- Zr2PtCu (P21/m): r²SCAN C11 215 GPa, C12 124 GPa, C13 114 GPa, C22 228 GPa, C23 125 GPa, C33 181 GPa
- C3H5Cl3MnN2 (C2/c): r2SCAN+rVV10 C44 6.3 GPa, C55 7.5 GPa, C66 5.9 GPa, C15 -1.7 GPa, C25 1.6 GPa, C35 5.5 GPa
- NiCo5O12 (P-1): r2SCAN+U+rVV10 C45 -0.5 GPa, C46 -4.7 GPa, C56 -0.3 GPa
- MnPtSe4 (P2/m): r2SCAN+rVV10 C11 18.1 GPa, C12 23.8 GPa, C13 22.9 GPa, C22 135 GPa, C23 36.1 GPa, C33 128 GPa
- C12H16I3KMnO15 (P1): r2SCAN+U+rVV10 C45 -0.3 GPa, C46 1.3 GPa, C56 -2.1 GPa
- ZrAgInSn (Pmmm): r²SCAN C44 56.8 GPa, C55 29.6 GPa, C66 40.2 GPa
- MnNi9Si2 (P4/mmm): r²SCAN C11 309 GPa, C12 165 GPa, C13 179 GPa, C33 296 GPa, C44 146 GPa, C66 141 GPa
- La3NiPt2Zn3 (P-62m): r²SCAN C11 100 GPa, C12 64.6 GPa, C13 76.0 GPa, C33 138 GPa, C44 38.8 GPa